Computed values

Compound  Space group  Case  Theory  Remark  Result
RbKPt2O4  Amm2  (010) surface, 4.7 Å film  r²SCAN  -  electronic density of states near the Fermi level (within about 0.2 eV) 0.508 states/eV per atom
SrAgCrSe3  P21/m  Pb substituting for Ag, 1 in 4  B3LYP  doubtful  calculated width of the largest electronic gap close to E_F 1.046 eV